Calculated properties

S atom at the [1-100]-axis symmetric tilt grain boundary on the (11-24) plane of hcp Ru, areal solute density 1/0.65 nm⁻² / r2SCAN (remark: not checked against measurements; the host has moments that may be an artifact) / E(solute at its most stable site on either fracture surface) − E(solute on a substitutional site in bulk Ru) -4.85 eV
non-crystalline InGaZnO4 formed by cooling at 270 kelvin per picosecond, In atom (bonded to 6 O; 3.34 Å from the defect) at an O vacancy (charge 0; the missing O was bonded to 1 In and 2 Ga; nearest metals Ga at 1.4 Å, Ga at 1.5 Å, In at 2.3 Å, In at 3.3 Å and In at 3.7 Å) / HSE06 on r²SCAN geometries (remark: such values missed their lab check, which had only other elements; a learned potential made the glass; includes a lasting rearrangement of the glass) / ¹¹⁵In NQCC (C_Q) 222 MHz
free-standing (010) slab of antipolar orthorhombic (Pbca) Hf0.5Zr0.5O2 with 6 cation layers, indexed on a 10.0 × 5.2 × 5.1 Å cell, Hf and Zr in alternate planes, in-plane lattice relaxed, with areas as cut, bare / r²SCAN+rVV10 (remark: not checked against measurements) / effective coordination number in cation layer 1, counted from the surface with the higher vacuum level 5.1 / effective coordination number in cation layer 2, counted from the surface with the higher vacuum level 6.8 / effective coordination number in cation layer 3, counted from the surface with the higher vacuum level 6.9 / effective coordination number in cation layer 4, counted from the surface with the higher vacuum level 6.8 / effective coordination number in cation layer 5, counted from the surface with the higher vacuum level 6.8 / effective coordination number in cation layer 6, counted from the surface with the higher vacuum level 5.0
CH2* → CH* + H* on the Si-terminated Mo5Si3(110) surface / harmonic transition-state theory on RPBE//rev-vdW-DF2 / log10 of the forward rate constant in s⁻¹ at 200 °C 7.0 / log10 of the forward rate constant in s⁻¹ at 300 °C 8.0 / log10 of the forward rate constant in s⁻¹ at 400 °C 8.8 / 300 °C reverse rate constant per site at unit coverages, log10(k/s⁻¹) 6.9